Computed values

With r²SCAN on r²SCAN+rVV10 geometries, we obtain for a surface Hf atom (bonded to 7 O, and to Cl of the adsorbate; 2.0 Å below the adsorbate-free surface's top heavy atom) beside intact adsorbed Si2Cl6 on hydroxylated monoclinic HfO2(-111), with 2.3 terminal OH and 2.3 bridging OH per nm² (coverage 0.76 per nm²) (remark: partly dissociated, with a bond stretched by over 18%; at best metastable, as a reacted form is lower) a Hf Bader charge (ground state) of 2.63 e and a final-state Bader charge of Hf, including the core-hole charge of 2.75 e.